First-principles data

breakdown of RuH(PF3)3 already adsorbed on ruthenium (0001) into RuH(PF3)2* and PF3* / rev-vdW-DF2 (remark: this method puts whole depositions too far uphill; a bond is so stretched that an adsorbate may be little more than its pieces; a ligand is bound by another atom than usual) / Δ_rE for separately adsorbed species: -0.21 eV
reaction MoCp(CO)(NO)* → MoCp(NO)* + CO* on Mo(321) / RPBE//rev-vdW-DF2 (remark: this method puts whole depositions too far uphill) / Δ_rE for separately adsorbed species: 0.39 eV
Rh(PF3)3* → Rh(PF3)2* + PF3* on Al/Rh-terminated RhAl(110) / optB88-vdW//rev-vdW-DF2 (remark: this method puts whole depositions too far uphill) / Δ_rE for separately adsorbed species: -0.73 eV
bare C54-TiSi2(001) slab, reaction [C2H3O2]* + Hf(NMe2)4 → NMe2* + [C2H3O2]Hf(NMe2)3* (Hf(NMe2)4 = tetrakis(dimethylamido)hafnium) at a full inhibitor layer of acetic acid (bound by AcOH → C2H3O2* + H*; 3.2 per nm²), cell footprint 1.57 nm² / rev-vdW-DF2//r²SCAN+rVV10 (remark: not checked against measurements; the slab has a lower form) / reaction energy from the separated reactants to the adsorbed products: -0.15 eV
bare Pt(111), reaction HfCpCl3 → Hf(C5H5)Cl2* + Cl* (HfCpCl3 = trichloro(cyclopentadienyl)hafnium), 1.07 nm² cell / rev-vdW-DF2//r²SCAN+rVV10 (remark: not checked against measurements; its electronic state is in doubt) / reaction energy from the separated reactants to the adsorbed products: -1.56 eV
surface reaction CH3CH(CH3)OH_ads → CH3CH(CH2)OH_ads + H_ads on single-crystal W(110) / RPBE//rev-vdW-DF2 (remark: not checked against measurements) / Δ_rE for separately adsorbed species: -0.25 eV
the reaction Rh(Cp)* → Rh* + (Cp)* on Rh(211) / optB88-vdW//rev-vdW-DF2 (remark: this method puts whole depositions too far uphill) / Δ_rE for separately adsorbed species: 0.11 eV
reaction Co(acac)* + H* → Co* + Hacac* on Co(0001), Hacac: acetylacetone (enol), acac: acetylacetonate / RPBE//rev-vdW-DF2 (remark: this method puts whole depositions too far uphill) / Δ_rE for separately adsorbed species: 0.69 eV
C5H5* → cyclo[CCHCHCHCH]* + H* on N/Ti-terminated TiN(100) / RPBE//rev-vdW-DF2 (remark: not checked against measurements) / Δ_rE for separately adsorbed species: 1.68 eV
amorphous Al2O3 film surface with an areal OH density of 7.2/nm², reaction O-H* + Mo(NtBu)2(NMe2)2 → O-Mo(NtBu)2(NMe2)* + HNMe2 (Mo(NtBu)2(NMe2)2 = bis(tert-butylimido)bis(dimethylamido)molybdenum) at a full inhibitor layer of ethanol (bound by EtOH + OH* → C2H5O* + H2O; 5.4 per nm²), less one molecule per cell,, cell footprint 1.11 nm² / optB88-vdW//r²SCAN+rVV10 (remark: not checked against measurements; one patch of a glass that a learned potential made; the slab has a lower form) / reaction energy from the separated reactants to the adsorbed products: 0.09 eV / ΔE_r for non-interacting reactants going to non-interacting products: 0.63 eV
methylated a-SiO2 (SiOCH model) with 2.8 Si-CH3 and 1.4 OH per nm², reaction BuSH → SBu* + H* (by S-H scission, opening one of the surface's Si-O bonds; BuSH = butanethiol), cell footprint 1.45 nm² / rev-vdW-DF2//r²SCAN+rVV10 (remark: not checked against measurements; one patch of a glass that a learned potential made; the slab may have a lower form) / reaction energy from the separated reactants to the adsorbed products: -0.23 eV
the reaction CH3CNHCH3* → CH3CNHCH2* + H* on Ni-terminated δ-Ni2Si(100) (axes b < a < c) / r²SCAN+rVV10//rev-vdW-DF2 (remark: not checked against measurements) / Δ_rE for separately adsorbed species: 0.15 eV
AlClI3* → AlI3* + Cl* on Al/Ir-terminated IrAl(110) / rev-vdW-DF2 (remark: this method puts whole depositions too far uphill; a bond is so stretched that an adsorbate may be little more than its pieces) / Δ_rE for separately adsorbed species: 0.26 eV
organosilica glass (SiCOH) with Si:CH3 = 3:2 (model composition Si27C18O45H54), reaction Si-O + NH3 → Si-NH2 + H-O of one molecule with one Si-O bond, lowest-lying among such bonds considered / r²SCAN+rVV10 (remark: this method missed its lab check on reaction energies; the glass is a bond-switching model) / reaction energy relative to the gas-phase molecule and the pristine glass (negative = exothermic): 0.05 eV
reaction Mo(N(CH3)2)* → Mo(CH3NCH2)* + H* on Si-terminated Mo3Si(110) / optB88-vdW//rev-vdW-DF2 (remark: this method puts whole depositions too far uphill) / Δ_rE for separately adsorbed species: 0.46 eV
otherwise clean Si(001)-2×1 in which one C atom sits in the nearest like top site that has no bond to the site, reaction SiH3* → SiH2* + H* (decomposition of an adsorbed fragment; the group's H moves to a surface Si atom that is three or more bonds from its site, and its Si atom bonds to a surface Si atom that is bonded to its site) at the two atoms of one dimer (Si-SiH3 and Si-H), cell cross-section 2.36 nm² parallel to the surface / RPBE//r²SCAN+rVV10 (remark: not checked against measurements; a bare dimer is flat rather than buckled in some state) / E_rxn to the product, at the best site located: -0.61 eV
reaction Cu(acac)2* → Cu(acac)* + acac* on Al-terminated θ-CuAl2(001), acac: acetylacetonate / rev-vdW-DF2 (remark: this method puts whole depositions too far uphill; a bond is so stretched that an adsorbate may be little more than its pieces; the surface itself rearranges) / Δ_rE for separately adsorbed species: -1.70 eV
bare Ge(100), with buckled dimers (p(2×2)), etch step (*Ge)2(*GeF)GeF → (*Ge)2GeF2 + *Ge (F moving from its neighbour; once the site has reacted with 1 F2), 1.28 nm² cell / rev-vdW-DF2//r²SCAN+rVV10 (remark: not checked against measurements) / reaction energy: 0.99 eV
the reaction Mo(Cp)* → Mo(cyclo[CCHCHCHCH])* + H* on Si-terminated tetragonal MoSi2(112) / r²SCAN+rVV10//rev-vdW-DF2 (remark: this method puts whole depositions too far uphill) / Δ_rE for separately adsorbed species: 0.09 eV
non-crystalline ZrSiO4, reaction Si-O + H2O → Si-OH + H-O of one molecule with one Si-O bond, at a representative 1.67 Å Si–O bond, with the attacked Si coordinated by 4 O, and the leaving O by 1 Si and 2 Zr at 126° and 129° to that bond / r²SCAN on r²SCAN+rVV10 geometries (remark: the same calculation in r2SCAN+rVV10 missed its lab check on reaction energies; a learned potential made the glass; other bonds change too; the search is unsure in glasses with a metal; the attacked bond doesn't fully break) / reaction energy relative to the gas-phase molecule and the pristine glass (negative = exothermic): 0.32 eV
the reaction AlH3F* + TiF3* → TiHF3* + AlH2F* on Al-terminated γ-TiAl(110) / r²SCAN+rVV10//rev-vdW-DF2 (remark: this method puts whole depositions too far uphill; a bond is so stretched that an adsorbate may be little more than its pieces; the energy of spin polarization is rev-vdW-DF2's; the slab's lower magnetic state isn't used) / Δ_rE for separately adsorbed species: -0.30 eV
amorphous Si3N4 with 4.3×10¹⁴ cm⁻² NH2 and 4.3×10¹⁴ cm⁻² NH, reaction N-H* + SiH2I2 → N-SiH2I* + HI, cell footprint 1.16 nm² / ωB97M-V//r²SCAN+rVV10 (remark: not checked against measurements; its edge-sharing tetrahedra may be unusually reactive; one patch of a glass that a learned potential made; the slab has a lower form) / ΔE_r for non-interacting reactants going to non-interacting products: -0.40 eV
Ir–ring bond cleavage in Ir(cyclo[CCHCHCHCH])(CH2CHCHCH2)* on Ir(111) to give adsorbed Ir(CH2CHCHCH2) and adsorbed cyclo[CCHCHCHCH] / RPBE//rev-vdW-DF2 (remark: this method puts whole depositions too far uphill) / Δ_rE for separately adsorbed species: 0.20 eV
Cu(111) (clean surface), reaction CoCp2 → C10H9Co* + H* (by C-H scission; CoCp2 = bis(cyclopentadienyl)cobalt) at a full inhibitor layer of aniline (bound by aniline → C6H6N* + ½ H2; 5.4 per nm²), less one molecule per cell,, cell footprint 1.48 nm² / r²SCAN+rVV10 (remark: not checked against measurements) / reaction energy from the separated reactants to the adsorbed products: 1.69 eV